TaNbCN (Pm, monoclinic) by DFT-r2SCAN -> density of electronic states g(E) within roughly 0.2 eV on either side of the Fermi level 0.518 states/eV per atom
L10 PdZn (P4/mmm), -2% uniaxial strain along [100] by DFT-PBE -> density of electronic states g(E) within roughly 0.2 eV on either side of the Fermi level 0.219 states/eV per atom, average vF 10.79 10⁵ m/s, strain-induced change in total energy 2.839 meV/atom, stress along the uniaxial loading direction (positive for tension) -2.980 GPa
LaLi2In (Fm-3m), at 2 GPa by AM05 -> density of electronic states g(E) within roughly 0.2 eV on either side of the Fermi level 0.265 states/eV per atom, average vF 3.728 10⁵ m/s
AuCuSb (Pmm2, orthorhombic), biaxially strained by -0.5% in the (001) plane by DFT-PBEsol -> density of electronic states g(E) within roughly 0.2 eV on either side of the Fermi level 0.370 states/eV per atom, strain-induced change in total energy 0.243 meV/atom, ⟨σ∥⟩ (tension positive) -0.305 GPa
bcc Fe (Im-3m), +2.4% uniaxial strain along [001] by DFT (LDA) -> density of electronic states g(E) within roughly 0.2 eV on either side of the Fermi level 0.983 states/eV per atom, average vF 4.046 10⁵ m/s, DOS spin polarization near EF 44.16 %, maximum atom-resolved spin moment 2.129 μB; vs measured: unstrained Fe (bcc, Im-3m): ordered moment = 2.2 μB (for Fe, 0 K, neutron diffraction)
W5Co (Cmmm), at 7.5 GPa by DFT-PBEsol -> density of electronic states g(E) within roughly 0.2 eV on either side of the Fermi level 0.909 states/eV per atom, DOS spin polarization near EF -18.61 %, maximum atom-resolved spin moment 1.158 μB
ordered Zr₀.₂₅Ti₀.₇₅Si₀.₇₅Ge₀.₂₅ (Pm, monoclinic) by DFT-r2SCAN -> density of electronic states g(E) within roughly 0.2 eV on either side of the Fermi level 0.268 states/eV per atom
CSi5 (I-4m2), +0.75% shear strain between [100] and [001] by DFT-r2SCAN -> density of electronic states g(E) within roughly 0.2 eV on either side of the Fermi level 0.039 states/eV per atom
ordered Cd₀.₅Hg₀.₅S (P4/mmm, tetragonal) by LAK -> density of electronic states g(E) within roughly 0.2 eV on either side of the Fermi level 0.180 states/eV per atom, average vF 4.204 10⁵ m/s
α-titanium, biaxially strained by -1.6% in the (101̄0) plane by DFT-PBE -> density of electronic states g(E) within roughly 0.2 eV on either side of the Fermi level 1.038 states/eV per atom, average vF 2.667 10⁵ m/s
TaVC (P3m1) by DFT-r2SCAN -> density of electronic states g(E) within roughly 0.2 eV on either side of the Fermi level 0.321 states/eV per atom, average vF 2.941 10⁵ m/s
AuGa₃ (Amm2, orthorhombic), biaxially strained by +1.5% in the (001) plane by DFT-PBEsol -> density of electronic states g(E) within roughly 0.2 eV on either side of the Fermi level 0.373 states/eV per atom, ⟨σ∥⟩ (tension positive) 0.824 GPa
TiWN₂ (P6̄m2, hexagonal), biaxially strained by +2% in the (0001) plane by DFT-PBEsol (remark: doubtful: the average over energy may be far from the value at the Fermi level itself, and can even change the other way) -> density of electronic states g(E) within roughly 0.2 eV on either side of the Fermi level 0.500 states/eV per atom
Mn3Ni3Sn2 (Pm), +2.4% uniaxial strain along [100] by DFT (LDA) -> density of electronic states g(E) within roughly 0.2 eV on either side of the Fermi level 0.783 states/eV per atom, DOS spin polarization near EF -2.43 %, maximum atom-resolved spin moment 3.320 μB
ordered Hf₀.₅Ti₀.₅B (Pmc2₁, orthorhombic) by rSCAN -> density of electronic states g(E) within roughly 0.2 eV on either side of the Fermi level 0.446 states/eV per atom
Ge2Au2Te5 (P-3m1), on the lattice of Ge2V2Te5 by r²SCAN+rVV10 -> density of electronic states g(E) within roughly 0.2 eV on either side of the Fermi level 0.423 states/eV per atom